Simulation summary

Y2MnIr5B2 (201) surface (space group P4/mbm, no. 127)
functional: DFT-r2SCAN
surface formation energy: 1.96 J m-2

SiTe2 (213) surface (space group I-42d, no. 122)
functional: r²SCAN+rVV10
remark: may be polar
surface formation energy: 0.56 J m-2

chalcopyrite-ordered InGaAs2 (116) surface
functional: DFT-r2SCAN
surface formation energy: 0.78 J m-2

LiMg2AlO4 (011) surface (space group Pmc21, no. 26)
functional: DFT-r2SCAN
remark: may be polar
surface formation energy: 1.79 J m-2

YB2C (021) surface (space group Pbam, no. 55)
functional: DFT-r2SCAN
surface formation energy: 1.68 J m-2

Zn2SnSiN4 (110) surface (space group Pna21, no. 33)
functional: r²SCAN+rVV10
surface formation energy: 1.77 J m-2

TaCoSi (112) surface (space group Pnma, no. 62), non-spin-polarized
functional: DFT-r2SCAN
surface formation energy: 2.77 J m-2

Ca4Cd2As2Se3 (0001) surface (space group P-3m1, no. 164)
functional: r²SCAN+rVV10
surface formation energy: 0.70 J m-2

SrRuIn4 (space group Pmma), (102) surface
functional: DFT-r2SCAN
surface formation energy: 0.87 J m-2

AgTaW3S8 (space group P63/mmc), (0001) surface
functional: DFT-r2SCAN
remark: may be polar
surface formation energy: 0.35 J m-2

K3Ca12Bi4Se3Br9 (space group R32), (02-21) surface
functional: DFT-r2SCAN
surface formation energy: 0.28 J m-2

La2Pd5Si2 (space group P4/mmm), (103) surface
functional: DFT-r2SCAN
surface formation energy: 1.32 J m-2